DFT results

Compound  Symmetry  Functional  Result  measured
Ag2HgSnS4  I-42m  PBE0-1/3  calculated band gap 2.3 eV  Ag2HgSnS4 (orthorhombic): band gap = 1.45 eV (77 K)
Tl2PdCl3Br  Amm2  PET-OMat-S (machine-learned potential)  volume 34 Å³ per atom  -